DFT results

We ran r²SCAN+D3(BJ) on LuHAt2 (P63/mmc) and found that its formation energy per atom is -1.26 eV per atom. When La2InSn3Al4 (Amm2) is calculated with rMS-RPBEl, the formation energy per atom is -0.26 eV per atom.